Simulation summary

Crystal & Theory & Remark & Thermochemical onset at 0 K [eV] \\
\hline
Cl⁻ formation from gaseous ZrFCl3 by electron-induced ion-pair dissociation, leaving ZrFCl2⁺ & ωB97M-V//ωB97X-D3(BJ) & not checked against measurements & 9.24 \\
F⁻ formation from gaseous CF4 by electron-induced ion-pair dissociation, leaving CF3⁺ & r²SCAN-D4//ωB97X-D3(BJ) & not checked against measurements & 11.23 \\